Calculated properties

compound	space group	theory	computed band gap [eV]
TiZrCuSe4	Imma	HSE06	0.30